| formula | space group | theory | result |
|---|---|---|---|
| Fe(H2PO4)3 | R-3c | r²SCAN+U | electrons per atom (filled shells, Fe 3d) 5.6; band centre from the valence band top (filled shells, Fe 3d) -5.42 eV; electrons per atom (filled shells, H 1s) 0.3; band centre from the valence band top (filled shells, H 1s) -7.09 eV; electrons per atom (filled shells, P 3p) 1.1; band centre from the valence band top (filled shells, P 3p) -5.28 eV |
| Ba2Eu2Sb2O | I4/mmm | r²SCAN+rVV10 | electrons per atom (filled shells, Ba 5p) 5.9; band centre from the Fermi level (filled shells, Ba 5p) -14.35 eV; electrons per atom (filled shells, Eu 5d) 1.4; band centre from the Fermi level (filled shells, Eu 5d) -3.41 eV; electrons per atom (filled shells, Eu 4f) 6.9; band centre from the Fermi level (filled shells, Eu 4f) -0.31 eV |
| intermetallic Ti2Ir5Pt | Pbam | DFT (r2SCAN) | electrons per atom (filled shells, Ti 3d) 2.8; band centre from the Fermi level (filled shells, Ti 3d) -2.69 eV; electrons per atom (filled shells, Ir 5d) 7.9; band centre from the Fermi level (filled shells, Ir 5d) -3.31 eV; electrons per atom (filled shells, Pt 5d) 8.8; band centre from the Fermi level (filled shells, Pt 5d) -4.15 eV |
| half-Heusler ZrRhBi | - | DFT (r2SCAN) | electrons per atom (filled shells, Zr 4d) 2.9; band centre from the valence band top (filled shells, Zr 4d) -2.07 eV; electrons per atom (filled shells, Rh 4d) 8.4; band centre from the valence band top (filled shells, Rh 4d) -2.63 eV; electrons per atom (filled shells, Bi 6s) 1.6; band centre from the valence band top (filled shells, Bi 6s) -11.41 eV |
| PbP2O7 | P2_1 | DFT (r2SCAN) | electrons per atom (filled shells, Pb 6s) 0.9; band centre from the valence band top (filled shells, Pb 6s) -7.91 eV; electrons per atom (filled shells, Pb 6p) 0.9; band centre from the valence band top (filled shells, Pb 6p) -4.93 eV; electrons per atom (filled shells, P 3p) 1.1; band centre from the valence band top (filled shells, P 3p) -4.95 eV |
| intermetallic YMgPtAu | F-43m | DFT (r2SCAN) | electrons per atom (filled shells, Y 4d) 2.4; band centre from the Fermi level (filled shells, Y 4d) -2.96 eV; electrons per atom (filled shells, Pt 5d) 9.2; band centre from the Fermi level (filled shells, Pt 5d) -3.06 eV; electrons per atom (filled shells, Au 5d) 9.7; band centre from the Fermi level (filled shells, Au 5d) -5.10 eV |
| TlGeBrF2 | P2_1/m | r²SCAN+rVV10 | electrons per atom (filled shells, Ge 4p) 1.2; band centre from the valence band top (filled shells, Ge 4p) -3.42 eV; electrons per atom (filled shells, Br 4p) 5.3; band centre from the valence band top (filled shells, Br 4p) -1.84 eV; electrons per atom (filled shells, F 2p) 5.6; band centre from the valence band top (filled shells, F 2p) -4.42 eV |
| bradaczekite (NaCu4(AsO4)3) | - | r²SCAN+U | electrons per atom (filled shells, O 2p) 5.1; band centre from the valence band top (filled shells, O 2p) -2.87 eV |
| Ni5GaS | P4/mmm | DFT (r2SCAN) | electrons per atom (filled shells, Ni 3d) 8.9; band centre from the Fermi level (filled shells, Ni 3d) -2.27 eV; electrons per atom (filled shells, Ga 4s) 1.3; band centre from the Fermi level (filled shells, Ga 4s) -8.07 eV; electrons per atom (filled shells, Ga 4p) 2.6; band centre from the Fermi level (filled shells, Ga 4p) -4.45 eV |
| C6H10O6 | C2 | r²SCAN+rVV10 | electrons per atom (filled shells, C 2p) 2.4; band centre from the valence band top (filled shells, C 2p) -5.34 eV; electrons per atom (filled shells, H 1s) 0.7; band centre from the valence band top (filled shells, H 1s) -5.61 eV; electrons per atom (filled shells, O 2p) 4.6; band centre from the valence band top (filled shells, O 2p) -3.85 eV |
| intermetallic FeRh4Zn2In | P4/mmm | DFT (r2SCAN) | electrons per atom (filled shells, In 5s) 1.2; band centre from the Fermi level (filled shells, In 5s) -6.55 eV; electrons per atom (filled shells, In 5p) 2.4; band centre from the Fermi level (filled shells, In 5p) -3.76 eV |
| strontium copper sulfide (SrCu3S3) | R-3 | DFT (r2SCAN) | electrons per atom (filled shells, Cu 3d) 9.7; band centre from the Fermi level (filled shells, Cu 3d) -2.18 eV; electrons per atom (filled shells, S 3p) 5.1; band centre from the Fermi level (filled shells, S 3p) -3.66 eV |
| actinium protactinium nickel silicide (AcPaNi2Si2) | P-3m1 | DFT (r2SCAN) | electrons per atom (filled shells, Pa 5f) 1.6; band centre from the Fermi level (filled shells, Pa 5f) -1.33 eV; electrons per atom (filled shells, Ni 3d) 8.8; band centre from the Fermi level (filled shells, Ni 3d) -2.10 eV; electrons per atom (filled shells, Si 3p) 2.9; band centre from the Fermi level (filled shells, Si 3p) -2.57 eV |
| K3Y3TeS8 | R-3m | r²SCAN+rVV10 | electrons per atom (filled shells, S 3p) 4.9; band centre from the valence band top (filled shells, S 3p) -1.85 eV |
| intermetallic ScFeCo4 | F-43m | DFT (r2SCAN) | electrons per atom (filled shells, Sc 3d) 2.1; band centre from the Fermi level (filled shells, Sc 3d) -2.47 eV; electrons per atom (filled shells, Fe 3d) 6.6; band centre from the Fermi level (filled shells, Fe 3d) -3.34 eV; electrons per atom (filled shells, Co 3d) 7.8; band centre from the Fermi level (filled shells, Co 3d) -2.79 eV |
| cesium radium bromide (Cs2RaBr4) | I-42d | r²SCAN+rVV10 | electrons per atom (filled shells, Cs 5p) 6.0; band centre from the valence band top (filled shells, Cs 5p) -6.40 eV; electrons per atom (filled shells, Br 4p) 5.8; band centre from the valence band top (filled shells, Br 4p) -0.82 eV |
| bismuth zirconium niobium oxide (BiZrNbO6) | P-31c | DFT (r2SCAN) | electrons per atom (filled shells, Bi 6s) 1.8; band centre from the valence band top (filled shells, Bi 6s) -8.69 eV; electrons per atom (filled shells, Bi 6p) 1.1; band centre from the valence band top (filled shells, Bi 6p) -4.66 eV; electrons per atom (filled shells, Zr 4d) 1.7; band centre from the valence band top (filled shells, Zr 4d) -4.12 eV |
| La4CrGa12 | Im-3m | DFT (r2SCAN) | electrons per atom (filled shells, Ga 4s) 1.1; band centre from the Fermi level (filled shells, Ga 4s) -5.88 eV; electrons per atom (filled shells, Ga 4p) 2.0; band centre from the Fermi level (filled shells, Ga 4p) -2.89 eV |
| intermetallic Mg2HfZr | P2_1/m | DFT (r2SCAN) | electrons per atom (filled shells, Hf 5d) 3.1; band centre from the Fermi level (filled shells, Hf 5d) -1.52 eV; electrons per atom (filled shells, Zr 4d) 3.2; band centre from the Fermi level (filled shells, Zr 4d) -1.50 eV |
| intermetallic Ba3Ir4Ga4 | I-43m | DFT (r2SCAN) | electrons per atom (filled shells, Ba 5p) 5.9; band centre from the Fermi level (filled shells, Ba 5p) -13.47 eV; electrons per atom (filled shells, Ir 5d) 8.2; band centre from the Fermi level (filled shells, Ir 5d) -2.44 eV; electrons per atom (filled shells, Ga 4s) 1.4; band centre from the Fermi level (filled shells, Ga 4s) -6.44 eV |
| CoAsS | Pmn21 | DFT (r2SCAN) | electrons per atom (filled shells, Co 3d) 7.8; band centre from the valence band top (filled shells, Co 3d) -2.35 eV; electrons per atom (filled shells, As 4s) 1.7; band centre from the valence band top (filled shells, As 4s) -11.45 eV; electrons per atom (filled shells, As 4p) 3.3; band centre from the valence band top (filled shells, As 4p) -4.21 eV |
| Y6CrGe2S14 | P1 | DFT (r2SCAN) | electrons per atom (filled shells, S 3p) 4.7; band centre from the valence band top (filled shells, S 3p) -4.05 eV |
| lanthanum neptunium oxide (LaNp2O6) | P-1 | r²SCAN+U | electrons per atom (filled shells, La 5d) 1.1; band centre from the valence band top (filled shells, La 5d) -3.53 eV; electrons per atom (filled shells, La 4f) 0.2; band centre from the valence band top (filled shells, La 4f) -2.42 eV; electrons per atom (filled shells, Np 6d) 1.4; band centre from the valence band top (filled shells, Np 6d) -4.23 eV |
| yttrium scandium bismuth antimonide (Y2Sc2BiSb) | I4mm | r²SCAN+rVV10 | electrons per atom (filled shells, Bi 6p) 3.9; band centre from the Fermi level (filled shells, Bi 6p) -3.25 eV; electrons per atom (filled shells, Sb 5s) 1.5; band centre from the Fermi level (filled shells, Sb 5s) -10.10 eV; electrons per atom (filled shells, Sb 5p) 3.9; band centre from the Fermi level (filled shells, Sb 5p) -3.35 eV |
| NbO2Cl | Pnma | r²SCAN+rVV10 | electrons per atom (filled shells, Nb 4d) 2.5; band centre from the valence band top (filled shells, Nb 4d) -3.81 eV; electrons per atom (filled shells, O 2p) 4.8; band centre from the valence band top (filled shells, O 2p) -2.94 eV; electrons per atom (filled shells, Cl 3p) 5.4; band centre from the valence band top (filled shells, Cl 3p) -1.27 eV |
| Mg2RuH6 | Fm-3m | DFT (r2SCAN) | electrons per atom (filled shells, Ru 4d) 7.9; band centre from the valence band top (filled shells, Ru 4d) -1.28 eV; electrons per atom (filled shells, H 1s) 1.3; band centre from the valence band top (filled shells, H 1s) -3.17 eV |
| intermetallic Ag2Ga4Al3 | C2/m | DFT (r2SCAN) | electrons per atom (filled shells, Al 3p) 2.1; band centre from the Fermi level (filled shells, Al 3p) -4.43 eV |
| KNaMg2Si4O10F2 | C2/m | DFT (r2SCAN) | electrons per atom (filled shells, F 2p) 5.8; band centre from the valence band top (filled shells, F 2p) -1.89 eV |
| MgPTe3 | C2/m | r²SCAN+rVV10 | electrons per atom (filled shells, P 3p) 3.2; band centre from the valence band top (filled shells, P 3p) -5.75 eV; electrons per atom (filled shells, Te 5s) 1.9; band centre from the valence band top (filled shells, Te 5s) -10.57 eV; electrons per atom (filled shells, Te 5p) 4.5; band centre from the valence band top (filled shells, Te 5p) -2.14 eV |
| NiPdO3 | Imm2 | r²SCAN+U | electrons per atom (filled shells, Ni 3d) 8.2; band centre from the Fermi level (filled shells, Ni 3d) -3.18 eV; electrons per atom (filled shells, Pd 4d) 7.9; band centre from the Fermi level (filled shells, Pd 4d) -4.24 eV; electrons per atom (filled shells, O 2p) 4.9; band centre from the Fermi level (filled shells, O 2p) -3.82 eV |
| intermetallic Ni3Pd2Pt | P-1 | DFT (r2SCAN) | electrons per atom (filled shells, Ni 3d) 8.7; band centre from the Fermi level (filled shells, Ni 3d) -2.07 eV; electrons per atom (filled shells, Pd 4d) 9.3; band centre from the Fermi level (filled shells, Pd 4d) -3.19 eV; electrons per atom (filled shells, Pt 5d) 9.0; band centre from the Fermi level (filled shells, Pt 5d) -3.64 eV |
| intermetallic TiTcGa | I4mm | DFT (r2SCAN) | electrons per atom (filled shells, Ga 4p) 2.4; band centre from the valence band top (filled shells, Ga 4p) -3.11 eV |